DFT results

Crystal  Case  Method  Remark  Result
amorphous InGaZnO4 (cooled at 3 K/ps)  O atom (neighbours Ga at 1.87 Å (which has 5 O), Zn at 1.91 Å (4 O), In at 2.05 Å (5 O); 2.52 Å from the defect) at interstitial H (charge 0; as H on metal; nearest metals Zn at 1.8 Å, Ga at 2.7 Å, Zn at 2.8 Å, Ga at 3.1 Å and Ga at 3.2 Å)  HSE06 on r2SCAN geometries  a learned potential made the glass; this form is never the stable one in HSE06  s contribution to the local spin moment in the PAW sphere 0.004 electrons; p-electron spin moment of the atom within its PAW sphere 0.049 electrons
In-Ga-Zn oxide (amorphous, 1:2:1 metal atomic ratio)  O atom (neighbours Ga at 1.81 Å (which has 3 O), Zn at 1.98 Å (4 O), In at 2.12 Å (5 O); 2.99 Å from the defect) at an O vacancy (charge +1; the missing O was bonded to 1 In, 2 Ga and 1 Zn; nearest metals Ga at 1.8 Å, In at 1.9 Å, Ga at 2.1 Å, Zn at 2.5 Å and Zn at 3.5 Å)  HSE06 on r2SCAN geometries  a learned potential made the glass; this form is never the stable one in HSE06  s contribution to the local spin moment in the PAW sphere 0.005 electrons; p-electron spin moment of the atom within its PAW sphere 0.065 electrons
amorphous In-Ga-Zn oxide (In:Ga:Zn = 2:1:3)  In atom (neighbours O at 2.07, 2.08, 2.15, 2.18 and 2.25 Å; nearest metal Zn at 2.97 Å; 4.83 Å from the defect) at an O vacancy (charge +1; the missing O was bonded to 1 In and 2 Zn; nearest metals Zn at 1.6 Å, In at 2.0 Å, Zn at 2.5 Å, Zn at 3.3 Å and Zn at 3.4 Å)  LAK on r2SCAN geometries  a learned potential made the glass; the structure isn't a minimum in HSE06; it may ionize in a larger cell; this form is never the stable one in HSE06  s contribution to the local spin moment in the PAW sphere 0.003 electrons; p-electron spin moment of the atom within its PAW sphere 0.001 electrons; on-site d spin population (PAW sphere) 0.000 electrons
In-Ga-Zn oxide (amorphous, 1:1:2 metal atomic ratio)  Zn atom (neighbours O at 1.95, 1.96, 2.00 and 2.14 Å; H at 1.67 Å; nearest metal Zn at 2.82 Å; 1.67 Å from the defect) at interstitial H (charge 0; as H on metal; nearest metals Zn at 1.7 Å, In at 2.2 Å, Zn at 2.4 Å, Zn at 2.6 Å and Zn at 3.2 Å)  DFT (r2SCAN)  a learned potential made the glass; the structure isn't a minimum in HSE06; this form is never the stable one in HSE06  s contribution to the local spin moment in the PAW sphere -0.009 electrons; p-electron spin moment of the atom within its PAW sphere 0.002 electrons; on-site d spin population (PAW sphere) 0.102 electrons